Relaxed structures from a DFT study of interstitial W in MgZnSe2 (P-4m2)

They can include metastable forms and reference structures, such as a clean host or a free molecule. Learned potentials proposed many of the starting structures, and made any amorphous part.

A periodic cell (Mg24Se48WZn24, charge +4, net moment 2 μB), relaxed in r2SCAN+rVV10:
97
Lattice="0 8.1612 11.6317 8.1612 -12.2419 0 8.1612 12.2419 0" pbc="T T T"
Mg 7.989 -7.962 0.002
Mg 4.135 -4.105 0.012
Mg 16.141 -0.193 0.009
W 2.067 2.036 0.033
Mg 8.16 8.138 0.012
Se 8.266 -10.194 1.475
Se 8.193 -2.027 1.519
Se 12.26 -2.031 1.52
Se 4.032 2.046 1.469
Se 8.212 2.043 1.46
Se 12.236 2.041 1.46
Se 8.204 6.114 1.524
Se 12.245 6.114 1.528
Se 8.183 -6.057 1.563
Se 4.109 -2.09 1.573
Se 4.111 6.179 1.551
Se 8.179 10.149 1.576
Zn 6.096 -6.062 2.883
Zn 10.233 -6.063 2.901
Zn 6.189 -2.077 2.898
Zn 10.225 -2.026 2.888
Zn 10.222 2.052 2.881
Zn 10.223 6.115 2.928
Zn 6.189 6.17 2.878
Zn 10.226 10.147 2.927
Zn 6.098 10.157 2.901
Zn 6.586 2.035 3.183
Zn 13.863 2.037 3.186
Zn 2.069 2.052 3.213
Se 6.141 -4.078 4.3
Se 10.23 -4.056 4.278
Se 2.068 -0.042 4.314
Se 6.128 -0.021 4.289
Se 10.229 0.013 4.256
Se 6.128 4.109 4.26
Se 10.225 4.062 4.279
Se 14.327 4.114 4.259
Se 2.068 4.151 4.318
Se 10.228 8.143 4.298
Se 6.149 8.154 4.301
Se 6.165 12.215 4.288
Mg 8.195 -4.093 5.771
Mg 8.211 -0.015 5.78
Mg 12.245 -0.016 5.782
Mg 4.133 4.081 5.828
Mg 8.181 4.095 5.789
Mg 12.271 4.105 5.787
Mg 4.097 8.153 5.776
Mg 8.191 8.158 5.809
Mg 12.262 8.158 5.815
Mg 8.161 16.324 5.83
Mg 4.111 0.019 5.856
Mg 8.183 12.26 5.853
Se 8.169 -6.1 7.348
Se 8.141 -2.05 7.314
Se 8.157 2.026 7.32
Se 12.298 2.03 7.314
Se 4.094 2.064 7.343
Se 4.133 6.139 7.342
Se 8.197 6.111 7.327
Se 12.261 6.112 7.328
Se 4.154 10.194 7.32
Se 8.195 10.2 7.317
Se 12.259 10.203 7.32
Se 8.204 14.305 7.341
Zn 10.226 -2.047 8.443
Zn 10.228 2.516 8.396
Zn 2.073 5.641 8.429
Zn 6.096 -2.035 8.701
Zn 6.116 2.079 8.72
Zn 6.2 6.087 8.709
Zn 14.263 6.086 8.714
Zn 10.229 6.178 8.702
Zn 6.203 10.207 8.703
Zn 10.225 10.209 8.696
Zn 10.23 14.234 8.735
Zn 6.18 14.324 8.712
Se 6.196 8.158 10.05
Se 6.2 12.254 10.048
Se 6.098 0.007 10.054
Se 6.148 4.084 10.104
Se 10.228 4.139 10.124
Se 14.311 4.082 10.105
Se 10.225 8.186 10.075
Se 14.259 8.16 10.052
Se 10.227 12.222 10.089
Se 10.223 -0.114 10.18
Se 2.067 4.024 10.156
Se 2.058 8.262 10.188
Mg 8.17 4.114 11.626
Mg 12.287 4.116 11.622
Mg 4.304 7.964 11.628
Mg 8.217 8.134 11.603
Mg 12.234 8.131 11.601
Mg 8.214 12.279 11.611
Mg 12.239 12.278 11.611
Mg 4.305 12.436 11.621

A periodic cell (Mg24Se48WZn24, charge +2, net moment 2 μB), relaxed in r2SCAN+rVV10:
97
Lattice="0 8.1612 11.6317 8.1612 -12.2419 0 8.1612 12.2419 0" pbc="T T T"
Se 8.116 -10.322 1.436
Se 4.116 1.926 1.434
Se 8.143 -6.154 1.493
Se 8.138 -2.051 1.493
Se 12.248 -2.046 1.494
Se 3.975 -1.888 1.53
Se 8.152 2.035 1.48
Se 12.233 2.038 1.486
Se 4.075 6.093 1.492
Se 8.139 6.151 1.491
Se 12.233 6.152 1.494
Se 8.245 10.357 1.525
W 2.03 0.106 1.572
Zn 10.191 -6.065 2.836
Zn 10.183 6 2.834
Zn 6.107 -6.125 2.877
Zn 6.141 -1.996 2.915
Zn 10.194 -2.047 2.878
Zn 6.182 2.01 2.926
Zn 10.19 1.988 2.871
Zn 14.211 2.003 2.924
Zn 2.05 2.287 2.933
Zn 6.107 6.125 2.88
Zn 6.086 10.25 2.915
Zn 10.188 9.909 3.071
Se 6.101 -4.064 4.239
Se 10.185 4.008 4.241
Se 6.083 4.072 4.249
Se 14.294 4.07 4.247
Se 6.114 8.182 4.243
Se 10.191 12.125 4.214
Se 10.188 -4.079 4.258
Se 6.148 0.002 4.304
Se 10.192 -0.031 4.271
Se 14.239 0.002 4.309
Se 2.03 4.17 4.319
Se 10.186 7.957 4.35
Mg 8.145 -4.075 5.776
Mg 4.1 0.018 5.784
Mg 8.193 -0.03 5.845
Mg 12.189 -0.032 5.846
Mg 8.144 4.026 5.757
Mg 12.228 4.024 5.751
Mg 4.094 4.103 5.843
Mg 16.284 4.106 5.838
Mg 8.104 8.132 5.828
Mg 12.269 8.126 5.822
Mg 4.068 8.163 5.778
Mg 8.125 12.264 5.789
Se 4.067 2.04 7.317
Se 8.143 2.029 7.333
Se 12.236 2.027 7.332
Se 8.164 6.057 7.28
Se 12.211 6.052 7.278
Se 8.181 10.219 7.271
Se 12.201 10.215 7.267
Se 8.158 14.286 7.318
Se 8.177 -6.086 7.354
Se 8.18 -2.08 7.365
Se 4.046 6.155 7.356
Se 4.044 10.157 7.366
Zn 6.074 -2.001 8.638
Zn 6.142 6.038 8.643
Zn 14.237 6.042 8.637
Zn 6.146 10.241 8.64
Zn 6.107 2.026 8.714
Zn 10.19 2.064 8.695
Zn 10.186 6.09 8.689
Zn 10.191 10.209 8.696
Zn 6.115 14.278 8.708
Zn 10.193 14.267 8.699
Zn 10.193 -2.019 8.778
Zn 2.03 6.118 8.767
Se 6.301 8.136 9.926
Se 14.082 8.139 9.925
Se 10.192 8.151 10.035
Se 6.102 -0.021 10.083
Se 10.19 0.021 10.1
Se 2.028 4.075 10.093
Se 6.081 4.074 10.104
Se 10.186 4.079 10.097
Se 14.292 4.079 10.099
Se 6.115 12.227 10.077
Se 10.191 12.238 10.082
Se 2.034 8.177 10.351
Mg 4.375 8.165 11.424
Mg 16.012 8.17 11.414
Mg 8.146 -0.017 11.587
Mg 4.04 4.124 11.623
Mg 8.138 4.06 11.606
Mg 12.233 4.066 11.604
Mg 8.209 8.15 11.605
Mg 12.175 8.156 11.606
Mg 4.073 12.232 11.584
Mg 8.15 12.256 11.601
Mg 12.226 12.257 11.607
Mg 8.171 16.366 11.619

A periodic cell (Mg24Se48WZn24), relaxed in r2SCAN+rVV10:
97
Lattice="0 8.1612 11.6317 8.1612 -12.2419 0 8.1612 12.2419 0" pbc="T T T"
Mg 8.153 -8.254 0.009
Mg 8.166 -4.111 0.002
Mg 4.086 -4.023 0.024
Mg 4.069 4.004 0.015
Mg 8.158 8.219 0.008
Se 8.097 -10.358 1.456
Se 8.156 -6.175 1.506
Se 8.17 -2.063 1.521
Se 12.232 -2.054 1.517
Se 4.134 -1.928 1.485
Se 4.126 1.907 1.473
Se 8.156 2.028 1.509
Se 12.231 2.03 1.51
Se 4.085 6.083 1.506
Se 8.15 6.139 1.501
Se 12.25 6.135 1.508
Se 8.109 10.318 1.467
W 2.031 -0.004 1.593
Zn 6.124 -6.141 2.902
Zn 10.201 -6.103 2.871
Zn 10.203 -2.054 2.901
Zn 6.138 -2.01 2.919
Zn 6.123 1.994 2.909
Zn 10.192 2.008 2.883
Zn 14.27 1.977 2.903
Zn 6.119 6.113 2.899
Zn 10.196 6.074 2.864
Zn 6.111 10.231 2.904
Zn 2.03 2.138 2.998
Zn 10.203 10.097 3
Se 6.13 -4.088 4.27
Se 10.202 -4.092 4.284
Se 6.148 -0.007 4.328
Se 10.193 -0.018 4.283
Se 14.238 -0.017 4.328
Se 10.193 4.046 4.255
Se 14.294 4.049 4.269
Se 2.035 4.125 4.302
Se 6.104 4.063 4.272
Se 10.194 8.095 4.282
Se 6.109 8.162 4.269
Se 10.188 12.236 4.378
Mg 8.162 -4.096 5.813
Mg 4.089 0.02 5.815
Mg 8.184 -0.035 5.849
Mg 12.199 -0.038 5.848
Mg 8.156 4.033 5.784
Mg 12.235 4.026 5.773
Mg 4.087 4.079 5.834
Mg 16.306 4.077 5.837
Mg 4.08 8.148 5.816
Mg 12.255 8.15 5.796
Mg 8.136 8.155 5.807
Mg 8.127 12.259 5.822
Se 8.163 2.021 7.349
Se 12.234 2.019 7.345
Se 8.171 6.082 7.289
Se 12.212 6.076 7.277
Se 8.16 10.203 7.315
Se 12.216 10.201 7.303
Se 8.188 -6.12 7.363
Se 8.184 -2.08 7.375
Se 4.087 2.046 7.362
Se 4.052 6.122 7.366
Se 4.039 10.161 7.378
Se 8.153 14.287 7.365
Zn 14.246 6.063 8.646
Zn 6.086 -2.024 8.668
Zn 6.126 2.03 8.741
Zn 10.2 2.022 8.733
Zn 6.14 6.062 8.672
Zn 10.193 6.09 8.697
Zn 6.127 10.223 8.686
Zn 10.191 10.19 8.707
Zn 6.109 14.276 8.741
Zn 10.202 14.272 8.733
Zn 10.192 -2.085 8.824
Zn 2.04 6.122 8.817
Se 6.253 8.139 9.977
Se 14.127 8.135 9.956
Se 6.12 -0.021 10.1
Se 10.193 -0.009 10.13
Se 2.046 4.06 10.137
Se 6.122 4.073 10.115
Se 10.201 4.067 10.103
Se 14.28 4.079 10.104
Se 10.193 8.137 10.068
Se 6.105 12.228 10.108
Se 10.196 12.225 10.102
Se 2.04 8.141 10.309
Mg 4.295 8.149 11.497
Mg 16.091 8.136 11.466
Mg 12.24 4.063 11.626
Mg 8.184 8.14 11.627
Mg 12.206 8.147 11.622
Mg 8.151 12.24 11.623
Mg 12.238 12.241 11.621

A periodic cell (Mg24Se48WZn24, charge +1, net moment 1 μB), relaxed in r2SCAN+rVV10:
97
Lattice="0 8.1612 11.6317 8.1612 -12.2419 0 8.1612 12.2419 0" pbc="T T T"
Mg 4.067 -4.057 0.004
Se 8.135 -10.352 1.453
Se 8.156 -6.171 1.502
Se 8.162 -2.058 1.505
Se 12.245 -2.048 1.505
Se 4.088 -1.926 1.473
Se 4.096 1.907 1.457
Se 8.15 2.026 1.502
Se 12.241 2.029 1.503
Se 4.083 6.087 1.501
Se 8.148 6.133 1.499
Se 12.245 6.128 1.505
Se 8.149 10.322 1.469
W 2.031 0.004 1.581
Zn 6.123 -6.14 2.889
Zn 10.201 -6.09 2.861
Zn 10.205 -2.052 2.888
Zn 6.144 -2.007 2.905
Zn 6.134 1.987 2.91
Zn 10.194 2.006 2.88
Zn 14.263 1.978 2.907
Zn 6.115 6.112 2.89
Zn 10.194 6.059 2.855
Zn 6.102 10.239 2.91
Zn 2.038 2.181 2.989
Zn 10.206 10.061 3.004
Se 6.122 -4.079 4.249
Se 10.19 4.04 4.247
Se 10.203 -4.087 4.272
Se 6.147 -0.013 4.314
Se 10.193 -0.023 4.272
Se 14.236 -0.013 4.321
Se 14.303 4.049 4.254
Se 2.036 4.137 4.305
Se 6.09 4.056 4.255
Se 10.193 8.079 4.285
Se 6.117 8.167 4.254
Se 10.188 12.226 4.335
Mg 8.16 -4.086 5.793
Mg 4.103 0.026 5.812
Mg 8.191 -0.04 5.843
Mg 12.19 -0.039 5.847
Mg 8.149 4.02 5.769
Mg 12.237 4.017 5.759
Mg 4.091 4.091 5.841
Mg 16.3 4.093 5.841
Mg 8.13 8.147 5.809
Mg 12.26 8.143 5.795
Mg 4.082 8.155 5.802
Mg 8.113 12.269 5.822
Se 4.08 2.047 7.349
Se 8.153 2.013 7.34
Se 12.239 2.018 7.34
Se 8.169 6.07 7.275
Se 12.213 6.066 7.265
Se 8.172 10.21 7.296
Se 12.212 10.209 7.284
Se 8.191 -6.101 7.367
Se 8.193 -2.084 7.377
Se 4.046 6.138 7.37
Se 4.04 10.158 7.381
Se 8.153 14.294 7.353
Zn 6.086 -2.011 8.644
Zn 14.24 6.052 8.632
Zn 6.122 2.023 8.733
Zn 10.196 2.034 8.711
Zn 6.146 6.039 8.655
Zn 10.191 6.084 8.686
Zn 6.138 10.237 8.664
Zn 10.194 10.204 8.701
Zn 6.109 14.277 8.736
Zn 10.198 14.274 8.722
Zn 10.198 -2.064 8.818
Zn 2.039 6.129 8.816
Se 6.295 8.137 9.94
Se 14.093 8.139 9.927
Se 10.195 8.141 10.044
Se 6.119 -0.027 10.096
Se 10.196 0.002 10.115
Se 2.037 4.065 10.12
Se 6.109 4.07 10.113
Se 10.196 4.068 10.094
Se 14.283 4.081 10.104
Se 6.109 12.224 10.102
Se 10.195 12.232 10.094
Se 2.037 8.154 10.37
Mg 16.014 8.135 11.449
Mg 4.377 8.147 11.47
Mg 8.159 -0.06 11.618
Mg 8.161 4.049 11.622
Mg 12.233 4.065 11.616
Mg 8.207 8.145 11.615
Mg 12.185 8.152 11.613
Mg 4.068 12.197 11.623
Mg 8.155 12.24 11.616
Mg 12.235 12.24 11.612
Mg 8.161 16.353 11.627

A periodic cell (Mg24Se48WZn24, charge +3, net moment 3 μB), relaxed in r2SCAN+rVV10:
97
Lattice="0 8.1612 11.6317 8.1612 -12.2419 0 8.1612 12.2419 0" pbc="T T T"
Mg 8.16 -8.158 0.014
Mg 8.156 -4.054 0.02
Mg 4.071 -0.01 0
Mg 8.154 -0.002 0.032
Mg 4.07 3.988 0.016
Mg 8.155 4.085 0.011
Mg 8.16 8.191 0.014
Mg 8.16 12.241 0.03
Mg 12.239 -4.378 0.215
Mg 12.237 0.334 0.224
Se 12.241 -2.02 1.264
Se 8.141 -10.197 1.53
Se 8.173 -6.105 1.513
Se 4.077 -2.04 1.526
Se 8.119 -2.033 1.522
Se 8.18 2.045 1.527
Se 8.145 6.138 1.506
Se 12.238 6.174 1.533
Se 8.196 10.21 1.52
Se 4.076 1.99 1.552
Se 12.24 2.266 1.693
Se 4.074 5.921 1.665
Zn 6.123 -6.098 2.881
Zn 6.076 -2.03 2.938
Zn 10.131 -2.018 2.862
Zn 2.035 2.018 2.909
Zn 6.123 2.019 2.903
Zn 10.191 6.149 2.878
Zn 6.186 10.218 2.865
Zn 10.238 10.214 2.935
Zn 10.143 -6.157 2.969
Zn 10.143 2.092 2.987
Zn 14.339 2.094 2.991
Zn 6.175 6.075 2.959
Se 10.246 -4.041 4.226
Se 6.065 8.193 4.223
Se 6.114 -4.085 4.298
Se 6.143 0 4.309
Se 10.213 -0.011 4.262
Se 14.266 -0.015 4.262
Se 2.039 4.043 4.308
Se 6.127 4.044 4.306
Se 10.183 4.149 4.327
Se 14.299 4.145 4.333
Se 10.189 8.159 4.296
Se 10.174 12.242 4.312
Mg 8.194 -3.999 5.736
Mg 8.108 8.246 5.74
Mg 4.078 0.043 5.791
Mg 8.18 -0.002 5.833
Mg 12.24 -0.029 5.795
Mg 8.142 4.037 5.813
Mg 4.08 4.071 5.829
Mg 12.237 4.062 5.798
Mg 4.077 8.193 5.821
Mg 12.232 8.214 5.784
Mg 8.136 12.237 5.835
Mg 8.182 16.276 5.814
Se 8.323 -6.085 7.232
Se 7.993 6.158 7.231
Se 12.24 2.041 7.31
Se 4.082 6.137 7.324
Se 12.237 10.217 7.316
Se 8.152 -2.05 7.37
Se 4.077 2.04 7.363
Se 8.186 2.045 7.383
Se 12.236 6.142 7.437
Se 4.077 10.215 7.358
Se 8.151 10.193 7.377
Se 8.132 14.284 7.384
Zn 9.913 6.149 8.539
Zn 14.562 6.146 8.536
Zn 6.084 -1.966 8.667
Zn 10.202 -2.016 8.732
Zn 6.114 2.027 8.729
Zn 10.243 1.981 8.687
Zn 6.1 10.224 8.748
Zn 10.223 10.275 8.66
Zn 6.075 14.22 8.684
Zn 10.204 14.266 8.73
Zn 2.114 6.138 8.765
Zn 6.047 6.139 8.773
Se 6.118 -0.017 10.123
Se 10.203 0.024 10.127
Se 2.009 4.08 10.098
Se 6.15 4.08 10.1
Se 10.328 4.197 10.101
Se 14.148 4.196 10.1
W 12.238 6.141 10.124
Se 10.328 8.085 10.112
Se 14.148 8.081 10.111
Se 2.009 8.182 10.111
Se 6.141 8.182 10.121
Se 10.196 12.222 10.12
Se 6.106 12.269 10.134
Mg 4.078 4.104 11.613
Mg 12.235 12.331 11.63

A periodic cell (Mg24Se48WZn24, charge -1, net moment 1 μB), relaxed in r2SCAN+rVV10:
97
Lattice="0 8.1612 11.6317 8.1612 -12.2419 0 8.1612 12.2419 0" pbc="T T T"
Mg 8.187 -8.198 0.018
Mg 8.179 -4.093 0.025
Mg 12.23 -4.041 0.018
Mg 8.157 4.085 0.007
Mg 8.182 8.194 0.022
Mg 2.987 -0.006 0.965
Se 7.901 -10.284 1.445
Se 4.362 -2.155 1.418
Se 4.355 2.149 1.403
Se 8.187 -6.147 1.539
Se 8.214 -2.036 1.528
Se 12.158 -2.016 1.537
Se 8.212 2.024 1.504
Se 12.152 2.034 1.512
Se 8.172 6.133 1.529
Se 12.261 6.081 1.515
Se 4.097 6.168 1.535
Se 7.902 10.27 1.466
Zn 2.345 2.055 2.818
Zn 10.518 10.185 2.819
Zn 6.131 -6.125 2.9
Zn 10.232 -6.097 2.937
Zn 6.227 -2.083 2.938
Zn 10.177 -2.03 2.947
Zn 10.171 2.034 2.934
Zn 6.223 2.08 2.923
Zn 14.142 2.095 2.906
Zn 6.131 6.124 2.917
Zn 10.226 6.094 2.909
Zn 5.982 10.151 2.936
W 9.05 12.238 2.856
Se 2.086 4.082 4.247
Se 10.233 8.15 4.237
Se 6.161 -4.115 4.326
Se 10.209 -4.067 4.324
Se 6.161 -0.001 4.285
Se 10.23 0.004 4.327
Se 14.315 0.011 4.288
Se 6.16 4.098 4.323
Se 10.195 4.067 4.308
Se 14.275 4.094 4.313
Se 6.108 8.148 4.33
Se 10.14 12.216 4.986
Mg 8.189 -0.012 5.83
Mg 0.044 4.062 5.775
Mg 4.093 4.091 5.818
Mg 12.233 4.085 5.825
Mg 12.241 8.149 5.8
Mg 8.205 8.188 5.788
Mg 8.182 -4.101 5.868
Mg 12.265 -0.003 5.852
Mg 8.177 4.111 5.864
Mg 4.075 8.15 5.872
Mg 4.28 0.004 5.977
Mg 7.938 12.23 6.134
Se 8.18 -6.16 7.35
Se 8.187 2.034 7.337
Se 12.215 6.117 7.338
Se 8.171 -2.041 7.364
Se 4.117 2.088 7.4
Se 12.249 2.051 7.361
Se 4.103 6.103 7.366
Se 8.155 6.161 7.353
Se 4.1 10.206 7.37
Se 12.25 10.153 7.382
Se 8.128 14.376 7.436
Se 8.085 10.103 7.463
Zn 6.13 -2.055 8.742
Zn 10.206 2.042 8.744
Zn 2.072 6.133 8.748
Zn 10.181 6.141 8.74
Zn 14.269 6.098 8.69
Zn 10.184 10.177 8.741
Zn 10.226 -2.064 8.752
Zn 6.173 2.055 8.75
Zn 6.136 6.242 8.807
Zn 6.099 14.329 8.793
Zn 10.208 14.284 8.753
Zn 6.073 10.034 8.883
Se 14.204 8.134 10.049
Se 6.146 -0.003 10.111
Se 10.217 0.001 10.123
Se 2.061 4.085 10.139
Se 6.195 4.084 10.08
Se 10.208 4.087 10.111
Se 2.073 8.155 10.111
Se 10.152 8.152 10.143
Se 6.157 12.246 10.074
Se 10.205 12.235 10.106
Se 14.277 4.117 10.153
Se 5.887 8.112 10.29
Mg 8.116 -4.094 11.491
Mg 4.158 4.011 11.573
Mg 8.032 8.145 11.594
Mg 12.21 8.16 11.626
Mg 12.252 12.22 11.612
Mg 4.14 12.328 11.587

A periodic cell (Mg12Se24WZn12, charge +4, net moment 2 μB), relaxed in r2SCAN+rVV10 with forces of up to 0.16 eV/Å left:
49
Lattice="-4.0806 -8.1612 -5.8158 4.0806 -8.1612 5.8158 -8.1612 4.0806 5.8158" pbc="T T T"
Zn -6.091 -6.118 -2.954
Zn -2.136 -6.162 -2.878
Zn -2.208 -10.185 -2.812
Se -2.053 -4.089 -1.583
Se -2.11 -12.209 -1.463
Se -6.142 -8.119 -1.501
Se -2.086 -8.149 -1.468
Se -6.151 -4.106 -1.528
Mg -8.232 -4.147 -0.091
Mg -4.091 -4.017 -0.061
Mg -0.07 -12.214 0.048
Mg -4.115 -8.203 0.024
Mg -0.034 -8.207 -0.017
Mg -0.077 -0.048 0.023
Se 0.167 -6.098 1.412
Se 0.005 -14.294 1.476
Se -4.144 -10.222 1.521
Se -0.078 -10.175 1.535
Se -8.407 -6.133 1.48
Se -4.13 -2.025 1.478
Se -0.094 -2.076 1.58
Se -4.114 -6.095 1.688
Se -8.185 -2.316 1.675
Zn -6.502 -6.115 2.779
Zn -1.717 -6.131 2.761
Zn -2.14 -1.877 2.835
Zn -6.077 -10.272 2.936
Zn -2.122 -10.309 2.85
Zn 1.918 -10.223 2.885
Zn -6.088 -2.03 2.87
Zn 2.044 -6.078 3.035
Se -6.225 -12.298 4.249
Se 2.016 -8.195 4.228
Se -6.186 -0.011 4.214
Se -2.191 -8.082 4.254
Se -5.987 -8.027 4.347
W -4.103 -6.123 4.295
Se -5.998 -4.191 4.318
Se -2.252 -4.196 4.309
Mg -4.148 0.037 5.73
Mg -0.003 -8.139 5.767
Mg -0.06 -4.12 5.845
Mg -8.197 0.072 5.762
Mg -4.021 -8.509 6.07
Mg -4.146 -3.777 6.134
Se -4.104 -6.152 7.071
Se 0.017 -6.151 7.31
Se -4.068 -1.778 7.522
Zn -1.954 -6.143 8.678

A periodic cell (Mg12Se24WZn12), relaxed in r2SCAN+rVV10 with forces of up to 0.10 eV/Å left:
49
Lattice="-4.0806 -8.1612 -5.8158 4.0806 -8.1612 5.8158 -8.1612 4.0806 5.8158" pbc="T T T"
Zn -6.414 -5.995 -3.067
W -3.336 -8.171 -2.63
Se -5.957 -8.184 -1.861
Se -1.937 -12.219 -1.555
Se -6.239 -4.088 -1.563
Se -1.961 -4.07 -1.469
Se -1.833 -8.194 -0.828
Mg -7.956 -8.207 -0.135
Mg -4.133 -4.148 -0.132
Mg -4.181 -8.173 0.117
Mg -8.23 -4.074 0.059
Se -4.272 -2.063 1.342
Se -7.997 -6.205 1.421
Se -0.22 -14.359 1.537
Se -4.146 -10.262 1.522
Se -4.117 -6.079 1.523
Se 0.099 -6.017 1.543
Se -8.137 -1.982 1.493
Se -0.184 -1.963 1.503
Se 0.032 -10.323 1.6
Zn -2.293 -2.189 2.687
Zn -9.985 -6.104 2.84
Zn -2.019 -6.136 2.79
Zn -6.137 -10.258 2.915
Zn -2.086 -10.225 2.858
Zn -10.096 -1.996 2.932
Zn -6.152 -2.019 2.902
Zn 2.046 -10.239 2.97
Zn -6.087 -6.133 2.954
Se -2.039 -8.155 4.165
Se 2.033 -8.132 4.208
Se -2.059 -4.094 4.18
Se -6.151 -12.274 4.297
Se -6.092 -8.204 4.287
Se -6.058 -4.066 4.28
Se -5.996 0.035 4.251
Mg 0.015 -3.998 5.644
Mg -0.015 -8.142 5.707
Mg -8.099 -8.236 5.836
Mg -4.019 -8.139 5.757
Mg 4.038 -8.15 5.766
Mg -4.005 -4.106 5.791
Mg -8.023 0.077 5.806
Mg -7.776 -4.107 6.112
Se -0.201 -6.06 7.15
Se -4.141 -6.129 7.319
Se -4.026 -2.037 7.268
Zn -2.11 -6.098 8.668
Zn -6.035 -1.981 8.716

A periodic cell (Mg12Se24WZn12), relaxed in r2SCAN+rVV10 with forces of up to 0.16 eV/Å left:
49
Lattice="-4.0806 -8.1612 -5.8158 4.0806 -8.1612 5.8158 -8.1612 4.0806 5.8158" pbc="T T T"
W -3.596 -8.215 -2.955
Zn -6.45 -5.998 -2.939
Se -2.012 -12.132 -1.584
Se -6.078 -8.181 -1.646
Se -1.987 -4.313 -1.632
Se -6.061 -4.037 -1.587
Se -2.271 -8.215 -0.888
Mg -4.024 -12.173 -0.087
Mg -3.996 -4.168 -0.091
Mg -8.059 -4.008 -0.098
Mg -0.071 -12.27 -0.017
Mg -12.126 -4.16 0.02
Mg 0.002 -8.152 0.188
Mg -4.395 -8.119 0.358
Se -7.756 -6.141 1.295
Se -4.18 -2.097 1.448
Se -7.926 -1.937 1.357
Se -0.34 -14.341 1.563
Se -4.164 -10.274 1.623
Se 0.019 -10.271 1.568
Se 0.055 -6.061 1.613
Se -0.293 -2.138 1.618
Se -4.078 -6.005 1.683
Zn -9.765 -5.282 2.106
Zn -9.91 -2.516 2.464
Zn -2.049 -10.164 2.864
Zn -1.987 -6.091 2.939
Zn -2.316 -2.248 2.933
Zn -6.093 -2.013 2.947
Zn 1.997 -10.336 3.035
Zn -6.177 -10.239 2.957
Zn -6.058 -6.075 3.081
Zn 2.057 -6.071 3.08
Se -1.975 -8.148 4.247
Se -6.08 -12.292 4.282
Se -6.136 -8.185 4.337
Se 2.112 -8.221 4.314
Se -6.098 0.041 4.291
Se -2.139 -4.125 4.42
Se -6.227 -4.013 4.36
Mg -4.024 -8.043 5.726
Mg 0.058 -8.182 5.796
Mg -8.184 -0.051 5.768
Mg -4.061 -0.084 5.773
Mg -4.183 -4.077 5.916
Se -0.182 -6.101 7.233
Se -4.191 -6.132 7.371
Se -4.107 -2.024 7.386
Zn -2.141 -6.115 8.662

A periodic cell (Mg12Se24WZn12, charge +1, net moment 1 μB), relaxed in r2SCAN+rVV10 with forces of up to 0.20 eV/Å left:
49
Lattice="-4.0806 -8.1612 -5.8158 4.0806 -8.1612 5.8158 -8.1612 4.0806 5.8158" pbc="T T T"
Zn -2.097 -10.181 -2.942
Zn -2.093 -6.196 -2.858
Zn -6.09 -6.054 -2.94
Se -6.235 -8.144 -1.667
Se -1.941 -12.22 -1.558
Se -2.096 -8.211 -1.482
Se -6.064 -4.077 -1.538
Se -2.04 -4.128 -1.517
Mg -4.244 -8.169 -0.171
Mg -8.157 -4.031 -0.094
Mg -3.959 -12.173 -0.014
Mg -0.046 -8.169 0.03
Mg -4.044 -4.148 0.01
Se 0.133 -10.274 1.442
Se -8.3 -6.096 1.412
Se 0.025 -14.293 1.484
Se -4.265 -10.093 1.496
Se -4.261 -6.25 1.508
Se 0.019 -6.099 1.495
Se -0.048 -2.055 1.516
Se -4.093 -2.185 1.604
Se -8.241 -2.138 1.596
Zn -6.339 -10.351 2.769
Zn -1.843 -10.245 2.845
Zn -6.341 -6.017 2.803
Zn -1.914 -6.064 2.938
Zn 1.994 -6.115 2.922
Zn -6.176 -2.067 2.918
Zn -2.046 -2.104 2.93
Zn 2.029 -10.205 3.001
W -3.332 -8.178 3.184
Se -5.924 -8.192 4.068
Se -6.147 -0.004 4.223
Se -6.148 -12.242 4.256
Se 2.014 -8.144 4.323
Se -6.186 -4.11 4.283
Se -1.973 -4.074 4.345
Se -1.964 -8.239 5.038
Mg -8.041 -8.219 5.735
Mg -4.104 -4.132 5.744
Mg -8.145 0.01 5.786
Mg -4.123 0 5.754
Mg -8.147 4.052 5.806
Mg -4.287 -8.163 6.127
Mg 0.322 -8.183 6.176
Se -4.233 -2.063 7.239
Se -4.13 -6.037 7.428
Se 0.022 -5.996 7.368
Zn -2.039 -6.124 8.705

A periodic cell (Mg12Se24WZn12, charge -1, net moment 1 μB), relaxed in r2SCAN+rVV10 with forces of up to 0.21 eV/Å left:
49
Lattice="-4.0806 -8.1612 -5.8158 4.0806 -8.1612 5.8158 -8.1612 4.0806 5.8158" pbc="T T T"
Zn -2.063 -10.257 -2.912
Se -6.183 -7.94 -1.651
Se -2.148 -12.276 -1.547
Se -2.136 -4.063 -1.517
Se -2.008 -8.277 -1.43
Se -6.027 -3.919 -0.809
Mg -4.185 -8.081 -0.122
Mg -8.138 -8.14 -0.032
Mg 0.018 -16.246 0.055
Mg -0.211 -12.252 0.113
Mg 0.029 -8.247 0.075
Mg -0.066 -4.084 0.056
Mg -8.292 -4.042 0.156
Mg -3.91 -4.128 0.377
Se -4.547 -10.201 1.254
Se -0.095 -6.159 1.525
Se -0.009 -2.004 1.529
Se 0.379 -14.291 1.586
Se 0.342 -10.207 1.606
Se -4.094 -6.273 1.632
Se -8.196 -6.151 1.568
Se -8.029 -1.969 1.604
Se -3.963 -1.96 1.635
Zn -2.554 -11.131 2.106
Zn -2.312 -13.985 2.581
Zn 1.945 -6.119 2.87
Zn -6.006 -2.047 2.95
W -0.604 -12.245 2.961
Zn -6.304 -10.168 2.964
Zn -2.081 -6.31 3.028
Zn -6.156 -6.17 2.954
Zn -9.939 -2.158 3.042
Zn -1.981 -1.908 3.017
Se -2.163 -8.404 4.136
Se -2.137 -4.105 4.157
Se -6.121 -12.252 4.285
Se -6.133 -4.101 4.306
Se -6.267 -8.176 4.366
Se 2.056 -8.079 4.374
Se -6.174 -0.006 4.356
Mg -0.179 -8.358 5.639
Mg -4.085 -8.18 5.745
Mg -0.174 -4.188 5.713
Mg -4.069 -4.075 5.798
Se -0.225 -6.288 7.137
Se -3.971 -6.125 7.297
Se -4.205 -2.031 7.312
Zn -2.027 -6.17 8.75
Zn -5.855 -5.971 8.778
